Within r2SCAN+SOC, the (001) surface of ZrGe3 (space group Cmcm) (11.5 Å film) (remark: doubtful: it includes the strain energy of another functional's geometry) is found to have a surface energy of 0.96 J/m2.

Within GGA-PBEsol, a (100) slab of PuOBr (space group P4/nmm, tetragonal) (10.1 Å film) is found to have a surface energy of 0.77 J/m2.